Calculated properties

Formula & Case & Theory & Remark & Quadrupole coupling C_Q of ¹⁷O [MHz] \\
\hline
amorphous In-Ga oxide (In:Ga = 2:1) & O atom (bonded to 4 In at 2.12 to 2.23 Å), defect-free, quenched sample 5 & LAK on r2SCAN geometries & such values missed their lab check; a learned potential made the glass; the sign means little, as η is near 1 & 1.53 \\